Formula	Space group	Case	Theory	Remark	Result	experiment
TaNb3S4Se4	No. 156	-	PBE+D3(BJ)	doubtful	density of states within about 0.4 eV of the Fermi level 0.686 states/eV per atom	-
SiGe	No. 164	(11-20) in-plane biaxial strain of +2.4%	LDA	-	volume 21.6 Å³/atom	-
ZrSSe	No. 156	-	optB88-vdW	-	volume 24.5 Å³/atom	-
IrRhNiAl3	No. 156	-	PBEsol	-	density of states within about 0.2 eV of the Fermi level 0.526 states/eV per atom; Drude plasma energy (mean over directions) 5.111 eV; Drude plasma energy (in the basal plane) 5.186 eV; Drude plasma energy (along c) 4.959 eV; resistivity times mean free path, ρλ (mean over directions) 11.61 10⁻¹⁶ Ω m²; resistivity times mean free path, ρλ (in the basal plane) 11.28 10⁻¹⁶ Ω m²	-
CrFeCoSi	No. 216	at p = 5 GPa	PBE	-	calculated band gap 0.00 eV	-
NiZnN2Cl2	No. 38	-	r2SCAN	doubtful: it includes the strain energy of another functional's geometry	formation energy 0.22 eV/atom	-
Ta4VC5	No. 12	at p = 9 GPa	PBEsol	-	density of states within about 0.2 eV of the Fermi level 0.346 states/eV per atom	-
ZrAlC2	No. 123	-	TPSS	-	calculated band gap 0.00 eV	-
BaSrZr2O6	Imm2	-1.2% uniaxial strain along [001]	PBE	-	lattice constant a 5.953 Å; lattice constant b 8.361 Å; lattice constant c 5.863 Å; density 5.729 g/cm³; mean distance to the nearest neighbour 2.209 Å; shortest distance from Ba to its first shell of neighbours 2.670 Å	-
rutile (TiO2)	-	-	rigid-ion Morse (force field)	-	elastic constant C44 134.8 GPa; Poisson's ratio (Hill average) 0.257; longitudinal speed of sound in a polycrystal 9.762 km/s; transverse speed of sound in a polycrystal 5.583 km/s; elastic Debye temperature 844.3 K	C44 124.43 GPa (rutile, single crystal, 298 K), Poisson's ratio 0.28 (rutile), longitudinal speed of sound 9.21 km/s (rutile), transverse speed of sound 5.14 km/s (rutile, polycrystal), Debye temperature 780.1 K (rutile, 298 K, from elastic constants, Hill average of single-crystal elastic constants, ultrasonic pulse)
WSeTe	-	nanosheet	PET-OMat-S (machine-learned potential)	-	mean in-plane Young's modulus of the sheet 90.11 N/m	-
Sn3GeSi2N8	Pm	at 2 GPa	PBEsol	doubtful	hole mass (harmonic mean over directions) 1.544 m_e	-
In2AlP2As	P3m1	-1.5% biaxial strain in the (0001) plane	PBE	-	calculated band gap 0.88 eV	-
ice VIII (H2O)	-	-	PBE+D3(BJ)	-	calculated band gap 5.37 eV	H2O (ice, P63/mmc): optical gap 7.4 eV (ultraviolet absorption edge)
GaAl2P3	No. 156	-	HSE06@PBE	-	calculated band gap 2.35 eV	-
GeSi4	No. 12	uniaxial strain ε = +1% along [010]	Tersoff (force field)	-	energy relative to the unstrained cell 0.917 meV/atom; uniaxial stress, positive in tension 1.429 GPa	-